Simulation summary

## B at the Σ5 (310)[001] symmetric tilt grain boundary in fcc Rh, interstitial, 1.09 solute atoms per nm²
DFT-r2SCAN results
shortest B-Rh distance: 2.07 Å
Bader charge of the B solute: 0.21 e
expansion normal to the boundary, relative to the clean one: 0.05 Å

## SiO2-on-silicon system with (110) substrate orientation, Si atom (bonded to 4 O at 1.61 to 1.63 Å; 4.9 Å from the defect's centre; 5.0 Å into the amorphous SiO2 from the interface) at a Si dangling bond (backed by three O) (charge 0; spin moment 1 μB; 4.3 Å into the amorphous SiO2 from the interface) in a stack
PBEsol ΔSCF on HSE06 geometries results
remark: atoms' shifts narrowly missed their lab check; one small model of the interface; the frozen core made Si's shifts 12% too large in test molecules
initial-state part of the Si 2p shift (relative to the same atom without the defect): 0.00 eV
final-state (screening) part of the Si 2p shift (relative to the same atom without the defect): 0.00 eV

## amorphous phase of HfSiO4, reaction Hf-O + NH3 → Hf-NH2 + H-O of one molecule with one Hf-O bond, for one representative 2.16 Å Hf–O bond, attacked Hf coordinated by 7 O, leaving O by 3 Hf, at 90° and 147° to the breaking bond
r2SCAN+rVV10 results
remark: a learned potential made the glass; other bonds change too; the attacked bond doesn't fully break
zero-point correction to the transition-state energy (relative to the free gas and the empty glass): 0.08 eV
zero-point correction to the reaction energy (from the free gas and the empty glass): 0.14 eV

## reaction CCO* → CO* + C* on Ir(111) precovered with 3.9 CO per nm², slab cell with a surface area of 1.03 nm²
RPBE//rev-vdW-DF2 results
remark: not checked against measurements
reaction energy (each species adsorbed separately): -0.43 eV

## amorphous In-Ga mixed oxide with a molar In-to-Ga ratio of 3:1, O atom (bonded to 3 In; 2.57 Å from the defect) at interstitial H (charge -1; as a hydroxyl; nearest metals In at 2.6 Å, In at 2.8 Å, In at 2.8 Å, In at 2.9 Å and Ga at 3.0 Å)
DFT-r2SCAN results
remark: such values missed their lab check; a learned potential made the glass; the structure isn't a minimum in HSE06; it may ionize in a larger cell; metals trap two of the electrons, and in HSE06 such forms are almost never as stable as charge +1; includes a lasting rearrangement of the glass
quadrupole coupling C_Q of ¹⁷O: 5.32 MHz
field-gradient asymmetry η: 0.45

## tantalum carbide (TaC) in Fm-3m, #225, decohesion between adjacent (100) planes, both surfaces Ta–C terminated, initial interplanar distance 2.23 Å at the cleavage plane
r2SCAN+rVV10 on r2SCAN geometries results
remark: not checked against measurements
relaxed work of separation (both faces together, in the 1×1 cell): 4.00 J/m²
rigid work of separation (both faces together, unrelaxed): 4.93 J/m²
peak traction (in rigid separation, estimated at r2SCAN's peak opening): 38.8 GPa

## the reaction Ru(Me-amd)2(CO)2(g) + 2 Al(CH3)3(g) → Ru(s) + 2 Al(Me-amd)(CH3)2(g) + C2H6(g) + 2 CO(g), Me-amd: N,N'-dimethylacetamidinate
RPBE//rev-vdW-DF2 results
remark: this method missed its lab check, putting depositions too far uphill
electronic reaction energy: -1.92 eV
reaction free energy with each gas at 1 bar (200 °C): -3.08 eV
reaction free energy with each gas at 1 bar (300 °C): -3.32 eV
reaction free energy with each gas at 1 bar (400 °C): -3.55 eV

## gaseous SiHFI2, name: fluorodiiodosilane
r2SCAN-D4//ωB97X-D3(BJ) results
remark: not checked against measurements
adiabatic electron affinity: 1.35 eV
anion vertical detachment energy: 2.62 eV